Computed values

compound	symmetry	system	theory	remark	result
tetragonal ordered Pb₃CdTe₀.₅S₀.₅Se₃	I4mm	-	MS-B86bl	doubtful: it includes the strain energy of another functional's geometry	formation energy -0.41 eV/atom
tetragonal MgCr₄	I4/m	constrained to the Cr₄Al lattice	DFT (r2SCAN)	-	DOS within ~0.2 eV of E_F 0.761 states/eV per atom; arithmetic mean of the Voigt and Reuss shear moduli 59.14 GPa; Hill Young's modulus E_H 163.6 GPa; C11 299.4 GPa; C12 225.2 GPa; C13 162.7 GPa
PuAl2	P6/mmm	-	DFT (PBEsol)	not the ground state	lowest zone-center optical phonon frequency (negative if imaginary) 163.9 cm⁻¹
tetragonal Sn₂Tl₄FeSc₂	I4/mmm	-	DFT (PBEsol)	doubtful	DOS spin polarization near E_F -38.16 %
orthorhombic CoTiSi	Pnma	under uniaxial strain of +2% in the [100] direction	WC	-	DOS within ~0.4 eV of E_F 0.755 states/eV per atom
orthorhombic RhSr₂RaO₅	Immm	-	DFT (r2SCAN)	-	volume 15.4 Å³/atom
trigonal Pt₃NbS₈	P3̄m1	biaxially strained by +1.2% in the (0001) plane	r²SCAN+D3(BJ)	-	DOS within ~0.4 eV of E_F 0.195 states/eV per atom; energy relative to the unstrained structure 3.530 meV/atom; ⟨σ_∥⟩ (tension positive) 2.490 GPa
triclinic HgAg₂GeSOTe₂	P1	biaxially strained by -1% in the (001) plane	DFT (PBEsol)	-	computed band-gap energy 0.00 eV